| compound | symmetry | case | theory | remark | integrated spin density summed over all C sites [electrons] | integrated spin density summed over all F sites [electrons] | integrated spin density summed over all P sites [electrons] | integrated spin density summed over all Si sites [electrons] |
|---|---|---|---|---|---|---|---|---|
| 4H-silicon carbide | P6₃mc | silicon-site phosphorus adjacent to interstitial fluorine, 4H polytype, charge +1, spin 1/2, on the quasi-cubic site of Si, about C1 symmetry | PBEsol on HSE06 geometries | this charge is never the stable one | 0.80 | 0.09 | 0.01 | 0.10 |